TASK gives interstitially incorporated O close to where an amorphous Al2O3 film meets bixbyite-phase In2O3(001) (0.0 Å into the amorphous Al2O3 from interface 2, bonded to 1 Al + 1 In + 1 O at charge +2, bonded to 4 In at charge -2) (remark: one site in one model; one charge is only metastable; the glass itself may hold the carrier; not converged with the cell's size; the same calculation in HSE06 missed its lab check) an EV-referenced ε(+2/+1) of bixbyite In2O3 of 0.22 eV and an EV-referenced ε(+2/0) of bixbyite In2O3 of 0.47 eV.